Simulation summary

formula & case & theory & d$_{NN}$(Cd–Si) at q = +1 [Å] & Cd displacement from the ideal lattice site, charge state +1 [Å] & d$_{NN}$(Cd–Si) at q = 0 [Å] & Cd displacement from the ideal lattice site, charge state 0 [Å] & d$_{NN}$(Cd–Si) at q = -1 [Å] & Cd displacement from the ideal lattice site, charge state -1 [Å] \\
\hline
4H-SiC & C-site Cd, on the 2b site with 4 Si neighbours at a mean 1.88 Å & DD-RSH-CAM & 2.27 & 0.11 & 2.27 & 0.08 & 2.26 & 0.06 \\